Relaxed structures from a DFT study of these cases:
- MoO2Cl2 adsorbed on a full inhibitor layer of CF3C2H4SH (bound by CF3C2H4SH → C3H4SF3* + ½ H2; 5.6 per nm²) on bare TiN(100)
- the reaction [C3H4F3S]* + MoO2Cl2 → Cl* + [C3H4F3S]MoO2Cl at a full inhibitor layer of CF3C2H4SH (bound by CF3C2H4SH → C3H4SF3* + ½ H2; 5.6 per nm²) on bare TiN(100)
- the reaction MoO2Cl2 → MoO2Cl* + Cl* at a full inhibitor layer of CF3C2H4SH (bound by CF3C2H4SH → C3H4SF3* + ½ H2; 5.6 per nm²) on bare TiN(100)
- MoO2Cl2 adsorbed on a full inhibitor layer of CF3C2H4SH (bound by CF3C2H4SH → C3H4SF3* + ½ H2; 5.6 per nm²), less one molecule per cell, on bare TiN(100)
- the reaction [C3H4F3S]* + MoO2Cl2 → Cl* + [C3H4F3S]MoO2Cl at a full inhibitor layer of CF3C2H4SH (bound by CF3C2H4SH → C3H4SF3* + ½ H2; 5.6 per nm²), less one molecule per cell, on bare TiN(100)

They can include metastable forms and reference structures, such as a clean host or a free molecule. Learned potentials proposed many of the starting structures, and made any amorphous part.

A slab (C24ClF24H32N80S8Ti80), relaxed in r2SCAN+rVV10 with the first 80 atoms held:
249
Lattice="13.3585 0 0 0 13.3585 0 0 0 30" pbc="T T F"
N 0 0 6
N 6.679 0 6
Ti 4.676 0.668 6
Ti 11.355 0.668 6
N 2.672 1.336 6
N 9.351 1.336 6
Ti 0.668 2.004 6
Ti 7.347 2.004 6
N 5.343 2.672 6
N 12.023 2.672 6
Ti 3.34 3.34 6
Ti 10.019 3.34 6
N 1.336 4.008 6
N 8.015 4.008 6
Ti 6.011 4.676 6
Ti 12.691 4.676 6
N 4.008 5.343 6
N 10.687 5.343 6
Ti 2.004 6.011 6
Ti 8.683 6.011 6
N 0 6.679 6
N 6.679 6.679 6
Ti 4.676 7.347 6
Ti 11.355 7.347 6
N 2.672 8.015 6
N 9.351 8.015 6
Ti 0.668 8.683 6
Ti 7.347 8.683 6
N 5.343 9.351 6
N 12.023 9.351 6
Ti 3.34 10.019 6
Ti 10.019 10.019 6
N 1.336 10.687 6
N 8.015 10.687 6
Ti 6.011 11.355 6
Ti 12.691 11.355 6
N 4.008 12.023 6
N 10.687 12.023 6
Ti 2.004 12.691 6
Ti 8.683 12.691 6
Ti 0 0 8.112
Ti 6.679 0 8.112
N 4.676 0.668 8.112
N 11.355 0.668 8.112
Ti 2.672 1.336 8.112
Ti 9.351 1.336 8.112
N 0.668 2.004 8.112
N 7.347 2.004 8.112
Ti 5.343 2.672 8.112
Ti 12.023 2.672 8.112
N 3.34 3.34 8.112
N 10.019 3.34 8.112
Ti 1.336 4.008 8.112
Ti 8.015 4.008 8.112
N 6.011 4.676 8.112
N 12.691 4.676 8.112
Ti 4.008 5.343 8.112
Ti 10.687 5.343 8.112
N 2.004 6.011 8.112
N 8.683 6.011 8.112
Ti 0 6.679 8.112
Ti 6.679 6.679 8.112
N 4.676 7.347 8.112
N 11.355 7.347 8.112
Ti 2.672 8.015 8.112
Ti 9.351 8.015 8.112
N 0.668 8.683 8.112
N 7.347 8.683 8.112
Ti 5.343 9.351 8.112
Ti 12.023 9.351 8.112
N 3.34 10.019 8.112
N 10.019 10.019 8.112
Ti 1.336 10.687 8.112
Ti 8.015 10.687 8.112
N 6.011 11.355 8.112
N 12.691 11.355 8.112
Ti 4.008 12.023 8.112
Ti 10.687 12.023 8.112
N 2.004 12.691 8.112
N 8.683 12.691 8.112
Ti 4.67 0.681 10.236
Ti 11.363 0.667 10.235
Ti 0.657 2.019 10.232
Ti 7.354 1.989 10.227
Ti 3.328 3.325 10.227
Ti 10.001 3.34 10.218
Ti 5.991 4.667 10.215
Ti 12.695 4.656 10.247
N 10.69 5.349 10.244
Ti 2.013 6.019 10.215
Ti 8.685 6.016 10.219
N 6.679 6.684 10.238
N 13.352 6.678 10.242
Ti 4.667 7.351 10.206
Ti 11.335 7.376 10.221
Ti 0.689 8.69 10.212
Ti 7.375 8.699 10.237
Ti 3.344 10.037 10.234
Ti 10.026 9.996 10.235
Ti 6.024 11.335 10.232
Ti 12.68 11.366 10.239
Ti 2.009 12.678 10.224
Ti 8.681 12.696 10.245
N 0.007 0.006 10.272
N 2.659 1.33 10.268
N 9.359 1.337 10.271
N 5.347 2.673 10.265
N 12.01 2.673 10.27
N 1.336 4.015 10.267
N 8.001 4.009 10.256
N 3.995 5.337 10.255
N 2.683 8.026 10.259
N 9.349 8.009 10.269
N 5.348 9.345 10.272
N 12.038 9.358 10.274
N 1.331 10.689 10.266
N 8.032 10.691 10.281
N 4.023 12.029 10.271
N 10.68 12.019 10.275
N 6.672 13.351 10.268
Ti 10.677 5.356 12.24
Ti 0.001 6.666 12.232
Ti 6.68 6.681 12.224
N 4.693 7.288 12.233
N 0.714 8.631 12.23
N 11.381 0.612 12.285
N 4.637 0.738 12.282
N 7.369 1.951 12.277
N 0.626 2.077 12.293
N 3.367 3.283 12.272
N 9.964 3.411 12.264
N 5.959 4.74 12.251
N 8.664 5.988 12.32
N 1.983 6.08 12.257
N 11.379 7.346 12.341
N 10.066 9.947 12.265
N 3.318 10.081 12.304
N 6.052 11.282 12.277
N 12.661 11.418 12.306
N 2.038 12.63 12.252
N 8.646 12.762 12.291
Ti 0.021 0.005 12.375
Ti 2.655 1.32 12.369
Ti 9.375 1.358 12.37
Ti 5.369 2.695 12.359
Ti 12.006 2.683 12.383
Ti 1.345 4.013 12.375
Ti 7.987 4.002 12.361
N 12.684 4.684 12.433
Ti 3.96 5.328 12.351
Ti 2.721 8.039 12.36
N 7.346 8.682 12.368
Ti 5.338 9.333 12.391
Ti 12.06 9.351 12.377
Ti 1.321 10.673 12.379
Ti 8.052 10.675 12.387
Ti 4.039 12.027 12.371
Ti 10.675 12.023 12.393
Ti 6.665 13.346 12.375
Ti 9.366 7.986 12.514
S 1.485 0.403 14.51
S 10.856 1.899 14.529
S 6.86 3.282 14.502
S 2.7 4.489 14.512
S 4.23 8.425 14.517
S 0.197 9.743 14.498
S 9.524 11.198 14.511
S 5.498 12.542 14.516
H 1.51 6.557 14.727
Cl 9.314 7.727 14.793
H 5.61 5.311 14.926
H 9.673 3.954 15.002
H 4.206 1.149 15.068
H 8.212 13.138 15.11
H 0.09 2.222 15.219
H 3.112 10.452 15.217
H 12.275 11.661 15.202
F 12.45 6.769 15.292
C 1.814 5.774 15.432
H 0.1 4.445 15.514
C 6.319 4.707 15.502
C 4.92 0.521 15.609
C 10.311 3.281 15.585
C 8.904 12.477 15.639
C 0.874 1.635 15.7
H 7.195 5.315 15.73
C 3.729 9.7 15.717
C 12.928 10.943 15.707
H 5.784 1.132 15.863
H 11.196 3.832 15.896
H 1.701 2.294 15.952
H 9.754 13.071 15.968
C 0.604 5.182 16.144
H 2.502 6.23 16.14
H 4.643 10.188 16.06
H 0.428 11.482 16.102
C 12.948 6.242 16.448
H 11.258 9.766 16.421
H 8.589 2.342 16.462
H 4.732 3.665 16.526
H 7.272 11.344 16.484
H 2.003 8.703 16.556
H 3.331 12.801 16.577
H 12.784 0.366 16.668
C 9.548 2.744 16.789
C 5.659 4.184 16.771
C 12.18 10.206 16.81
C 8.208 11.799 16.815
C 4.274 13.277 16.847
C 0.322 0.927 16.929
C 2.982 9.063 16.879
H 0.885 4.689 17.075
F 11.904 5.786 17.144
F 0.124 7.264 17.148
F 4.478 6.191 17.185
H 12.786 9.403 17.227
H 10.098 1.943 17.286
H 6.309 3.483 17.296
F 8.881 4.969 17.269
H 3.543 8.222 17.288
H 8.829 11.015 17.251
H 4.91 12.52 17.307
H 1.045 0.229 17.357
F 7.316 0.546 17.419
F 3.353 2.03 17.398
F 11.217 12.249 17.522
F 12.468 2.855 17.552
F 2.094 11.134 17.618
C 5.313 5.27 17.749
C 9.266 3.799 17.833
C 3.973 0.937 17.917
C 7.878 12.772 17.917
C 13.292 1.883 18.025
C 2.764 10.021 18.016
C 11.824 11.113 17.955
F 6.382 5.951 18.182
F 5.067 1.393 18.542
F 0.982 2.523 18.568
F 10.321 4.074 18.607
F 3.923 10.447 18.553
F 8.951 13.166 18.616
F 8.268 3.406 18.652
F 12.899 11.505 18.658
F 4.677 4.78 18.821
F 10.974 10.523 18.811
F 6.999 12.249 18.789
F 3.156 0.429 18.854
F 12.638 1.263 19.014
F 2.043 9.464 18.999
